DFT results

compound & space group & functional & net magnetic moment μ [μ_B/atom] \\
\hline
monoclinic InSnF$_3$ & P2$_1$/c & r2SCAN & 0.00 \\
hexagonal ScGe$_2$Cl$_6$F & P$\bar{6}$m2 & rev-vdW-DF2 & 0.00 \\